First-principles data

When rock-salt NaF (space group Fm-3m) (element: Na) is calculated with DFT (r2SCAN), the mean binding energy of Na in the voids is -0.50 eV per atom, the mean voltage on filling with Na is -0.50 V, the swelling on filling with Na is 194.2 % and the energy above rivals once filled with Na is 165 meV per atom.